{"compound": "HfGe2(0001) slab", "space_group": "P6_222", "system": "7.0 Å film", "method": "HSEsol", "remark": "doubtful: it includes the strain energy of another functional's geometry", "surface energy [J/m2]": 1.9}
{"compound": "Al6P2As3Sb", "space_group": "Pmm2", "system": "neutral As-on-Al antisite (site 4 of 6), 24-atom cell", "method": "DFT (PBEsol)", "mean outward shift of the defect site's first shell of neighbours [Å]": 0.114, "largest shift of a host atom [Å]": 0.124}